H-passivated Si(111) surface with one H bonded to each top-layer Si, cell's unreacted Si-H bonds (8, held in place) around the step Si-H* + HfCl4 → Si-HfCl3* + HCl, computational cell 1.2 nm² in area by PBEsol Born charges (remark: not checked against measurements; the product may have lower forms; rough, from few k-points) → summed infrared intensity of their stretches (after the step, field normal to the surface) 46 km/mol
hydroxylated α-cristobalite SiO₂(101) (single silanols, 4.9 OH/nm²), cell's unreacted O-H bonds (5, held in place) around the step O-SiH2I* + H2O → O-SiH2(OH)* + HI (earlier: SiH2I2 binds at O-H and loses I as HI), computational cell 1.6 nm² in area by PBEsol Born charges (remark: not checked against measurements; the product may have lower forms; rough, from few k-points) → summed infrared intensity of their stretches (after the step, field normal to the surface) 31 km/mol